With PBEsol, we obtain for B4Ta3 (space group Immm) (-1.5% strain applied along the [001] axis) a calculated band gap Eg of 0.00 eV.
With BEEF-vdW, we obtain for CMn2NiZn (space group P4/mmm) (↑↑↓ spin order) a magnetic moment per atom of 0.30 μ_B/atom.